Simulation summary

According to transition-state theory on r²SCAN+rVV10, Ti/Au(100) (single adatom) (remark: this method missed its lab check on barriers; the adatom is metastable, as it's lower once it enters or rearranges the surface; functionals disagree on its spin; the prefactor is assumed, and may be tenfold off) has a rate per path of exchange with a surface atom (25 °C) of 1.7e+10 s⁻¹, a rate per path of exchange with a surface atom (100 °C) of 5.4e+10 s⁻¹ and a rate per path of exchange with a surface atom (250 °C) of 2e+11 s⁻¹. According to r²SCAN+rVV10, the etch step *SH + *SH → *S + H2S(g) (H2S forming from SH and a neighbouring SH; once the site has reacted with 2 HCl) on bare cubic zinc-blende ZnS(110) (1.22 nm² slab cell) (remark: not checked against measurements; a higher saddle may lie on the way; a spin crossing wasn't calculated; other bonds change too; the initial surface may have a lower form; the path doesn't form the gaseous product; the saddle covers only a later part of the step; the saddle covers only part of the step) has a reverse barrier (from the adsorbed products) of 0.87 eV.